Calculated properties

compound, space group, case, theory, remark, result
ScSb3Te6, R-3m, zirconium substitutional on antimony (Zr(Sb)), the study of a defect in HSE06 (with r²SCAN+rVV10's lattice and size correction), -, donor level below the CBM (HSE06) 0.04 eV; deepest defect level from the nearest band edge (HSE06) 0.04 eV
CsPrSe2, R-3m, silver interstitial defect (Ag(i)), the study of a defect in HSE06 (with r²SCAN+rVV10's lattice and size correction), 4f levels left out, donor level below the CBM (HSE06) 0.12 eV; deepest defect level from the nearest band edge (HSE06) 0.12 eV
ordered BeGe0.5Si0.5N2, I-4, beryllium antisite on the silicon site (Be(Si)), the study of a defect in HSE06 (with r²SCAN's lattice and size correction), -, donor level below the CBM (HSE06) 3.87 eV; defect acceptor ionization energy E_A − E_V calculated with HSE06 1.32 eV; deepest defect level from the nearest band edge (HSE06) 1.63 eV
CuZn2AlSe4, I-42m, carbon interstitial defect (C(i)), the study of a defect in HSE06 (with r²SCAN's lattice and size correction), -, donor level below the CBM (HSE06) 1.43 eV; defect acceptor ionization energy E_A − E_V calculated with HSE06 1.56 eV; deepest defect level from the nearest band edge (HSE06) 0.83 eV
ordered MgSe0.5S0.5, P-4m2, nickel interstitial defect (Ni(i)), the study of a defect in HSE06 (with r²SCAN's lattice and size correction), -, donor level below the CBM (HSE06) 0.93 eV; deepest defect level from the nearest band edge (HSE06) 0.93 eV
CuHg2BSe4, I-4, interstitial Cu, a hydrogen-like model (on r²SCAN's band mass), a hydrogen-like estimate, donor level below the CBM (HSE06) 0.00 eV; deepest defect level from the nearest band edge (HSE06) 0.00 eV
Lu3Ga5O12 garnet, -, tungsten substitutional on lutetium (W(Lu)), the study of a defect in HSE06 (with r²SCAN's lattice and size correction), -, donor level below the CBM (HSE06) 0.61 eV; deepest defect level from the nearest band edge (HSE06) 2.52 eV
Sn2WO5, P2_1/c, sulfur interstitial defect (S(i)), the study of a defect in HSE06 (with r²SCAN+rVV10's lattice and size correction), -, donor level below the CBM (HSE06) 1.97 eV; defect acceptor ionization energy E_A − E_V calculated with HSE06 2.24 eV